Q: What does r²SCAN give for the 99Ru Mössbauer spectrum of Cs2CaRuH6 (P-3m1)?
A: The Ru Mössbauer shift δ (w.r.t. Ru metal) is -0.31 mm/s, the Ru quadrupole interaction eQV_zz is 0.26 mm/s, the ruthenium electric field gradient (Vzz) is 3.40 ×10²¹ V/m² and the EFG asymmetry parameter η at the Ru site is 0.00.

Task: estimate the r²SCAN result for the 99Ru Mössbauer spectrum of La7RuPt4 (Cm).
Answer: Ru Mössbauer shift δ (w.r.t. Ru metal) 0.34 mm/s, Ru quadrupole interaction eQV_zz 0.25 mm/s, ruthenium electric field gradient (Vzz) 3.22 ×10²¹ V/m² and EFG asymmetry parameter η at the Ru site 0.45

Q: What does r²SCAN give for the 99Ru Mössbauer spectrum of Ni2RuIrAl4 (R-3m)?
A: The Ru Mössbauer shift δ (w.r.t. Ru metal) is -0.28 mm/s, the Ru quadrupole interaction eQV_zz is -0.11 mm/s, the ruthenium electric field gradient (Vzz) is -1.37 ×10²¹ V/m² and the EFG asymmetry parameter η at the Ru site is 0.00.

Task: estimate the r²SCAN result for the 99Ru Mössbauer spectrum of Sr2CrRuO6 (C2/m).
Answer: Ru Mössbauer shift δ (w.r.t. Ru metal) -0.01 mm/s, Ru quadrupole interaction eQV_zz -0.02 mm/s, ruthenium electric field gradient (Vzz) -0.21 ×10²¹ V/m² and EFG asymmetry parameter η at the Ru site 0.42

Q: What does r²SCAN give for the 99Ru Mössbauer spectrum of ScZrRuPd (F-43m)?
A: The Ru Mössbauer shift δ (w.r.t. Ru metal) is 0.11 mm/s and the Ru quadrupole interaction eQV_zz is 0.00 mm/s.

Task: estimate the r²SCAN result for the 99Ru Mössbauer spectrum of YRuGe (I4/mmm).
Answer: Ru Mössbauer shift δ (w.r.t. Ru metal) -0.30 mm/s, Ru quadrupole interaction eQV_zz 0.35 mm/s, ruthenium electric field gradient (Vzz) 4.48 ×10²¹ V/m² and EFG asymmetry parameter η at the Ru site 0.02

Q: What does r²SCAN give for the 99Ru Mössbauer spectrum of LaRuGa (C2/m)?
A: The Ru Mössbauer shift δ (w.r.t. Ru metal) is -0.32 mm/s, the Ru quadrupole interaction eQV_zz is 1.37 mm/s, the ruthenium electric field gradient (Vzz) is 17.7 ×10²¹ V/m² and the EFG asymmetry parameter η at the Ru site is 0.56.

Task: estimate the r²SCAN result for the 99Ru Mössbauer spectrum of Ta6NbRu2 (C2/m).
Answer: Ru Mössbauer shift δ (w.r.t. Ru metal) 0.01 mm/s, Ru quadrupole interaction eQV_zz 0.52 mm/s, ruthenium electric field gradient (Vzz) 6.67 ×10²¹ V/m² and EFG asymmetry parameter η at the Ru site 0.03

Task: estimate the r²SCAN result for the 99Ru Mössbauer spectrum of Sc2ZrRu (Imm2).
Answer: Ru Mössbauer shift δ (w.r.t. Ru metal) 0.04 mm/s, Ru quadrupole interaction eQV_zz -0.89 mm/s, ruthenium electric field gradient (Vzz) -11.5 ×10²¹ V/m² and EFG asymmetry parameter η at the Ru site 0.72

Task: estimate the r²SCAN result for the 99Ru Mössbauer spectrum of Li2PaRuO6 (R-3).
Answer: Ru Mössbauer shift δ (w.r.t. Ru metal) 0.06 mm/s, Ru quadrupole interaction eQV_zz -0.03 mm/s, ruthenium electric field gradient (Vzz) -0.34 ×10²¹ V/m² and EFG asymmetry parameter η at the Ru site 0.69

Task: estimate the r²SCAN result for the 99Ru Mössbauer spectrum of CaNiRuB2 (I-4m2).
Answer: Ru Mössbauer shift δ (w.r.t. Ru metal) 0.03 mm/s, Ru quadrupole interaction eQV_zz 0.72 mm/s, ruthenium electric field gradient (Vzz) 9.33 ×10²¹ V/m² and EFG asymmetry parameter η at the Ru site 0.00

Q: What does r²SCAN give for the 99Ru Mössbauer spectrum of RuIr (Pmmn)?
A: The Ru Mössbauer shift δ (w.r.t. Ru metal) is -0.11 mm/s, the Ru quadrupole interaction eQV_zz is 0.00 mm/s, the ruthenium electric field gradient (Vzz) is -0.028 ×10²¹ V/m² and the EFG asymmetry parameter η at the Ru site is 0.50.

Q: What does r²SCAN give for the 99Ru Mössbauer spectrum of VNiRuPt (Pmmm)?
A: The Ru Mössbauer shift δ (w.r.t. Ru metal) is -0.10 mm/s, the Ru quadrupole interaction eQV_zz is -0.42 mm/s, the ruthenium electric field gradient (Vzz) is -5.37 ×10²¹ V/m² and the EFG asymmetry parameter η at the Ru site is 0.79.

Task: estimate the r²SCAN result for the 99Ru Mössbauer spectrum of Y2RuF2 (I4/mmm).
Answer: Ru Mössbauer shift δ (w.r.t. Ru metal) -0.04 mm/s, Ru quadrupole interaction eQV_zz 0.92 mm/s, ruthenium electric field gradient (Vzz) 11.9 ×10²¹ V/m² and EFG asymmetry parameter η at the Ru site 0.00

Task: estimate the r²SCAN result for the 99Ru Mössbauer spectrum of Cu3RuS4 (I-42m).
Answer: Ru Mössbauer shift δ (w.r.t. Ru metal) -0.18 mm/s, Ru quadrupole interaction eQV_zz -0.16 mm/s, ruthenium electric field gradient (Vzz) -2.07 ×10²¹ V/m² and EFG asymmetry parameter η at the Ru site 0.00

Q: What does r²SCAN give for the 99Ru Mössbauer spectrum of BaNiRuP2 (I-4m2)?
A: The Ru Mössbauer shift δ (w.r.t. Ru metal) is -0.27 mm/s, the Ru quadrupole interaction eQV_zz is -0.06 mm/s, the ruthenium electric field gradient (Vzz) is -0.73 ×10²¹ V/m² and the EFG asymmetry parameter η at the Ru site is 0.00.